formula  space group  system  theory  remark  result
orthorhombic NiFe6Mn  Pmm2  -  DFT (PBEsol)  -  density of electronic states g(E) within roughly 0.2 eV on either side of the Fermi level 1.300 states/eV per atom; spin polarization near the Fermi level 3.85 %; max. atomic spin moment m_s 2.434 Bohr magnetons
BeCN2  I-42d  +1.5% biaxial strain in the (001) plane, other dimensions held  PBE0  -  calculated min. direct gap 6.716 eV
monoclinic CdSnSSe  P2/m  -  AM05  -  cell volume per atom 23.6 Å³ per atom
Ca2V3O8  C2/m  -1.5% biaxial strain in the (001) plane  DFT-LDA  -  density of electronic states g(E) within roughly 0.4 eV on either side of the Fermi level 0.460 states/eV per atom; spin polarization near the Fermi level 92.85 %; max. atomic spin moment m_s 1.067 Bohr magnetons
tetragonal Ba2Fe2O5 (dibarium ferrite)  P4/mmm  spins up-up-down-down  DFT (PBEsol)  -  magnetic moment per atom 0.00 Bohr magnetons per atom
HgGa4As4S  R3m  -  PET-OMat-S (machine-learned potential)  without LO-TO splitting  highest-frequency Γ mode without LO–TO splitting 333 cm⁻¹
orthorhombic SnSi2O6  C222  -  rigid-ion Morse (force field)  -  cell volume per atom 16.8 Å³ per atom
TiAuB  P-3m1  -  MACE-MPA-0 (machine-learned potential)  -  B_0 79 GPa